{"formula": "Zr2Hf3S8Te2", "sg": "Cm, No. 8", "case": "atomically thin sheet, layer number N = 1", "xc": "rVV10", "density of electronic states g(E) within roughly 0.2 eV on either side of the Fermi level [states/eV per atom]": 0.157}
{"formula": "YLa2Mg", "sg": "P4mm, No. 99", "case": "point defect Ta(Y), 1-in-8 replacement", "xc": "PBEsol", "density of electronic states g(E) within roughly 0.4 eV on either side of the Fermi level [states/eV per atom]": 1.181}
{"formula": "Re5Ta2", "sg": "C2/m, No. 12", "xc": "r2SCAN+SOC", "calculated energy gap [eV]": 0.00}
{"formula": "Ga2Au3Ba", "sg": "P6/mmm, No. 191", "case": "neutral point defect H(i), 36-atom supercell", "xc": "HSE06", "density of electronic states g(E) within roughly 0.4 eV on either side of the Fermi level [states/eV per atom]": 0.361}
{"formula": "Ni2TaS3", "sg": "P21/m, No. 11", "xc": "rev-vdW-DF2", "mean atomic volume [Å3/atom]": 17.0}
{"formula": "AlCuRh2", "sg": "Fm-3m, No. 225", "case": "(110) facet, d_slab = 4.2 Å", "xc": "PBEsol", "remark": "doubtful", "density of electronic states g(E) within roughly 0.2 eV on either side of the Fermi level [states/eV per atom]": 1.237}
{"formula": "Sc2Al3Ge2", "sg": "C2/m", "case": "(100) surface, 9.6 Å film", "xc": "r²SCAN", "density of electronic states g(E) within roughly 0.2 eV on either side of the Fermi level [states/eV per atom]": 0.542}
{"formula": "ZrSrTeO6", "sg": "P312, No. 149", "case": "neutral point defect Li(i), 27-atom supercell, referenced to the pure elements", "xc": "PBEsol", "defect formation energy [eV]": -1.53}
{"formula": "CuRhTi", "sg": "I4mm, No. 107", "xc": "TASK", "density of electronic states g(E) within roughly 0.4 eV on either side of the Fermi level [states/eV per atom]": 0.440}
{"formula": "Pd3Ca2Sb2", "sg": "C2/m, No. 12", "xc": "PET-MAD-S 1.6 (machine-learned potential)", "G_Hill [GPa]": 28.06, "isotropic Young's modulus in the Voigt–Reuss–Hill (VRH) scheme [GPa]": 74.98, "Voigt-Reuss-Hill Poisson ratio ν_VRH": 0.336, "longitudinal sound speed in the polycrystalline material [km/s]": 4.021, "transverse sound velocity vt of the polycrystalline aggregate [km/s]": 1.997, "elastic-constant Debye temperature TD [K]": 239.3}
{"formula": "NbScMg2O6", "sg": "R3, No. 146", "case": "point defect Ru(Nb), 1-in-4 replacement", "xc": "r²SCAN", "lattice constant a [Å]": 5.192, "unit-cell parameter c [Å]": 14.02, "mean distance between the dopant and its 6 nearest neighbours [Å]": 1.969, "per-atom volume change ΔV/V0 [%]": -0.586}
{"formula": "Sc2N", "case": "(001) film, about 7 Å thick, with Al for the outermost Sc", "xc": "r²SCAN", "E_vac − EF [eV]": 3.12}
{"formula": "NbWMoSe6", "sg": "Cm", "case": "sheet, 2 layers", "xc": "r2SCAN+D3(BJ)-ATM", "E_vac − EF [eV]": 5.54}
{"formula": "Pt2CaO4", "sg": "P42/mmc, No. 131", "case": "point defect Pb(Pt), 1-in-8 replacement", "xc": "PBEsol", "energy of substitution [eV]": 0.21}
{"formula": "CrTa3", "sg": "P4/mmm, No. 123", "xc": "HSE06", "density of electronic states g(E) within roughly 0.4 eV on either side of the Fermi level [states/eV per atom]": 0.854, "G_Hill [GPa]": 52.07, "isotropic Young's modulus in the Voigt–Reuss–Hill (VRH) scheme [GPa]": 144.4, "C11 [GPa]": 367.7, "C12 [GPa]": 141.1, "C13 [GPa]": 155.1}
{"formula": "SrCuGaSi2", "sg": "I-4m2", "case": "(100) surface, 6.4 Å film", "xc": "r²SCAN", "surface formation energy [J m⁻²]": 0.82}
{"formula": "MnFe6Ga", "sg": "P-6m2", "xc": "PBEsol+DMFT", "largest long-lived d-shell local moment in the paramagnetic state [Bohr magnetons]": 0.926, "largest instantaneous d-electron local moment [Bohr magnetons]": 2.342, "mass enhancement factor": 2.308}
{"formula": "La2Zr2O5Te2", "sg": "I4/mmm", "case": "neutral O vacancy (2-fold site), 33-atom cell", "xc": "r2SCAN+D3(BJ)-ATM", "calculated largest eigenvalue gap in the neighborhood of the Fermi level [eV]": 1.066, "calculated HOMO-LUMO energy gap ΔEHL [eV]": 1.066}
{"formula": "Ba4Ga2O", "sg": "P21/m", "case": "neutral Ga interstitial, 28-atom cell", "xc": "r2SCAN+SOC", "density of electronic states g(E) within roughly 0.4 eV on either side of the Fermi level [states/eV per atom]": 0.630}
{"formula": "USiSe", "sg": "I4/mmm, No. 139", "case": "point defect Bi(Se), 10% Bi substitution", "xc": "HSE06", "net μ_spin per cell [Bohr magnetons]": 20.71, "maximum spin magnetic moment on a single atom [Bohr magnetons]": 1.894}
{"formula": "Ga2Co3Mn", "sg": "Cmmm, No. 65", "xc": "PBEsol", "bulk modulus B0 [GPa]": 204}
{"formula": "N2H3I3", "sg": "P21/m, No. 11", "case": "point defect Ge(N) (4-fold site), 1-in-8 replacement", "xc": "PET-OMat-S+D3(BJ) (machine-learned potential)", "energy of substitution [eV]": -2.01}
{"formula": "UFe5Si3", "sg": "P4/mmm", "case": "In substituting for Si (8-fold site), 1 in 12", "xc": "PET-OMat-S (machine-learned potential)", "energy of substitution [eV]": 2.49}
{"formula": "Ni3Fr2Te4", "sg": "Fmmm, No. 69", "xc": "HISS", "CBM effective mass [m_0]": 0.57}